## tetragonal NbInO3 (I41md), spin polarisation off
hybrid DFT (HSE06) results
computed band gap: 0.42 eV

## SrSnS3 (Pnma)
an optimally tuned hybrid with spin-orbit coupling results
computed band gap: 1.95 eV

## triclinic Ti3Lu4O12 (P-1)
hybrid DFT (HSE06) results
computed band gap: 4.36 eV

## SrPO3F (P21/c)
hybrid DFT (HSE06) results
computed band gap: 7.33 eV